## TaNbS (#129)
DFT (PBE) results
formation energy: -0.66 eV/atom

## RaSc$_{2}$Se$_{4}$ (#62)
r2SCAN+rVV10 results
formation energy: -2.10 eV/atom

## ZnAl$_{2}$S$_{4}$ (zinc thioaluminate) (#156)
r2SCAN meta-GGA results
formation energy: -1.08 eV/atom

## Sr$_{2}$Fe$_{2}$O$_{5}$ (#46)
r2SCAN+rVV10 results
formation energy: -2.44 eV/atom
experiment: formation enthalpy -509.6 kcal/mol (298 K)

## CaIr$_{3}$Ge$_{2}$ (#74)
r2SCAN meta-GGA results
formation energy: -0.56 eV/atom

## CdHfO$_{3}$ (cadmium hafnate) (#148)
HSE06 hybrid DFT results
formation energy: -2.59 eV/atom

## La$_{2}$(CN$_{2}$)NCl (#65)
r2SCAN meta-GGA results
formation energy: -1.60 eV/atom

## HgMnTe (P4/nmm)
r2SCAN meta-GGA results
formation energy: -0.36 eV/atom

## GaZrF$_{5}$ (#99)
HSE06 hybrid DFT results
formation energy: -3.23 eV/atom

## Cu$_{3}$Re$_{4}$O$_{12}$ (#204)
r2SCAN meta-GGA results
formation energy: -1.35 eV/atom

## CrN (chromium mononitride) (#194)
DFT (PBE) results
formation energy: -0.51 eV/atom
experiment: CrN (Fm-3m): formation enthalpy -117.2 kJ/mol (298 K)

## Na$_{2}$NiFeO$_{4}$ (#10)
r2SCAN meta-GGA results
formation energy: -1.56 eV/atom

## Ba$_{4}$Cu$_{3}$ReO$_{12}$ (#166)
r2SCAN meta-GGA results
formation energy: -1.95 eV/atom

## La$_{2}$H$_{5}$ (#141)
r2SCAN meta-GGA results
formation energy: -0.72 eV/atom

## PdF4 (I41md)
r2SCAN meta-GGA results
formation energy: -1.36 eV/atom

## K$_{4}$CuNiS$_{4}$ (#2)
r2SCAN meta-GGA results
formation energy: -0.97 eV/atom